Computed values

According to PBEsol, Y2NiZnSi2 (Pmm2) (at 2.5 GPa) (remark: doubtful: it relaxed to a cell whose proportions differ from the given one's by over 8%) has a mean atomic volume of 18 Å3/atom.